Computed values

Crystal & Symmetry & System & Theory & Remark & Defect formation enthalpy ΔHf [eV] \\
\hline
MgSc2Sn2 & P4/mbm & neutral scandium-on-tin antisite defect (ScSn), 30-atom cell, from the pure elements & PET-MAD-S 1.6 (machine-learned potential) & - & 2.31 \\
SnSi4C3Ge2 & P3m1 & neutral carbon-on-germanium antisite defect (CGe) (site 1 of 2), 30-atom cell, from the pure elements & PET-OMAD-S (machine-learned potential) & - & -0.77 \\
HfZrN2 & P-6m2 & neutral nitrogen vacancy defect (VN), 48-atom cell, from the pure elements & DFT-r2SCAN & - & 3.65 \\
YbCdGe & P31m & neutral Cd-on-Ge antisite (next to 6 Cd and 3 Yb), 27-atom cell, from the pure elements & OFR2 & doubtful: it includes the strain energy of another functional's geometry & 0.64 \\
SrCaGa4 & F-43m & neutral calcium vacancy defect (VCa), 48-atom cell, from the pure elements & DFT-r2SCAN & doubtful & 1.50 \\
Nb5Te & Cmmm & neutral Te vacancy, 24-atom cell, Nb-rich & SCAN & doubtful: it includes the strain energy of another functional's geometry & 2.83 \\
CrFe4Rh & F-43m & neutral chromium-on-iron antisite defect (CrFe), 24-atom cell, from the pure elements & PET-OMat-S (machine-learned potential) & - & 0.22 \\
Hf3Ta2S2Se8 & Cm & neutral hafnium vacancy defect (VHf) (site 3 of 3), 30-atom cell, from the pure elements & PET-MAD-S 1.6 (machine-learned potential) & doubtful: it includes the strain energy of another functional's geometry & 5.64 \\
In5GaN4As2 & Cm & neutral Li interstitial, 24-atom cell, from the pure elements & PET-OMAD-S (machine-learned potential) & - & -0.33 \\
La2IrPd3Ga4 & P-4m2 & neutral Pd-on-La antisite, 30-atom cell, from the pure elements & DFT-HSE06 & doubtful: it includes the strain energy of another functional's geometry & 2.70 \\
YMn4Si2 & Cmmm & neutral native yttrium interstitial (Y_i), 28-atom cell, from the pure elements & DFT-PBEsol & - & 6.60 \\
ScGaN2 & R-3m & neutral scandium vacancy defect (VSc), 28-atom cell, from the pure elements & DFT-HSE06 & doubtful: it includes the strain energy of another functional's geometry & 10.04 \\
Ga5Al3As2Sb6 & Pm & neutral antimony vacancy defect (VSb) (site 4 of 6), 32-atom cell, from the pure elements & PET-MAD-S 1.6+D3(BJ) (machine-learned potential) & - & 3.26 \\
Sc6Te2Se & C2/m & neutral scandium vacancy defect (VSc) (next to 2 Se), 27-atom cell, from the pure elements & rev-vdW-DF2 & doubtful: it includes the strain energy of another functional's geometry & 0.88 \\
CaMgGe & P31m & neutral germanium vacancy defect (VGe) (next to 3 Ca and 6 Mg), 27-atom cell, from the pure elements & r2SCAN+rVV10 & - & 3.00 \\
Ga8As7Sb & P3m1 & neutral As vacancy (site 5 of 7), 48-atom cell, from the pure elements & PET-OMat-S (machine-learned potential) & - & 2.92 \\
SrRhO6At & P312 & neutral Sr interstitial, 27-atom cell, from the pure elements & LAK & doubtful: it includes the strain energy of another functional's geometry & -2.81 \\
InGa3N2As2 & Pm & neutral gallium vacancy defect (VGa) (site 1 of 3), 32-atom cell, from the pure elements & DFT-PBEsol & - & 1.46 \\
BaCdOSe & P63mc & neutral native cadmium interstitial (Cd_i), 32-atom cell, from the pure elements & MACE-MPA-0 (machine-learned potential) & - & 2.16 \\
NbWMo6 & P4/mmm & neutral W-on-Mo antisite (site 1 of 3), 32-atom cell, from the pure elements & DFT-HSE06 & doubtful: it includes the strain energy of another functional's geometry & -0.06 \\
Zr2PtGa2 & P4/mbm & neutral zirconium-on-gallium antisite defect (ZrGa), 30-atom cell, from the pure elements & DFT-PBEsol & - & 2.69 \\
Ag3Al5 & P2/m & neutral aluminum vacancy defect (VAl) (next to 3 Ag and 9 Al), 32-atom cell, Ag-rich & DFT-r2SCAN & - & 0.78 \\
SrAgCuGe2 & I-4m2 & neutral strontium vacancy defect (VSr), 25-atom cell, from the pure elements & PET-OMat-S (machine-learned potential) & - & 3.27 \\
MgZr3Ni8 & Cm & neutral magnesium-on-nickel antisite defect (MgNi) (site 4 of 4), 36-atom cell, from the pure elements & PET-OMat-S (machine-learned potential) & - & 1.27 \\
CsRbHgSn & Amm2 & neutral cesium-on-rubidium antisite defect (CsRb), 32-atom cell, from the pure elements & DFT-r2SCAN & - & -0.09 \\
SnGe7 & P-4m2 & neutral germanium vacancy defect (VGe) (site 2 of 4), 32-atom cell, Ge-rich & r2SCAN+rVV10 & doubtful: it includes the strain energy of another functional's geometry & 2.05 \\
Ca2Pt7CuP3 & I-4m2 & neutral phosphorus vacancy defect (VP) (5-fold site), 26-atom cell, from the pure elements & PET-OMAD-S (machine-learned potential) & doubtful: the cell's symmetry or starting geometry may have kept it from a lower structure & 2.97 \\
Zr3IrN & Cmcm & neutral zirconium vacancy defect (VZr) (14-fold site), 30-atom cell, from the pure elements & DFT-r2SCAN & - & 4.20 \\
Na2LiIrCl6 & R3 & neutral interstitial hydrogen atom (H_i), 40-atom cell, from the pure elements & DFT (LDA) & doubtful: it includes the strain energy of another functional's geometry & 0.73 \\
Co2AlGe & P4/mmm & neutral germanium vacancy defect (VGe), 32-atom cell, from the pure elements & TM & doubtful: it includes the strain energy of another functional's geometry & 2.13 \\
HfNiAl & P-62m & neutral nickel vacancy defect (VNi) (9-fold site), 27-atom cell, from the pure elements & PET-OMat-S (machine-learned potential) & - & 2.26 \\
Sr2Ag3In4Sn & P-4m2 & neutral tin-on-indium antisite defect (SnIn) (site 1 of 3), 30-atom cell, from the pure elements & PET-MAD-S 1.6 (machine-learned potential) & - & -0.02 \\